Calculated properties

DFT (r2SCAN) gives a C₃≡Si• centre near the nitrided SiO2/4H-SiC interfaces on the polar faces (0.7 Å into the 4H-SiC from interface 1, the Si face, (0001), of 4H-SiC against nitrided SiO2, total charge -1, reaction: Si-H → bare Si + H in a nearby bond) (remark: one path at one site in one model; more than one step, with one saddle converged; the same calculation in HSE06 missed its lab check) an energy of the transition state relative to the neutral passivated site alone and an electron at the conduction edge of 4H-SiC of 4.37 eV.